Calculated properties

formula & space group & system & method & remark & surface energy [J m-2] \\
\hline
VIrCuGa(110) surface & F$\bar{4}$3m & slab thickness = 18.9 Å & optB88-vdW & doubtful: it includes the strain energy of another functional's geometry & 1.9 \\
RaAgPoF(100) surface & P4/nmm & slab thickness = 4.7 Å & DFT (PBEsol) & - & 0.4 \\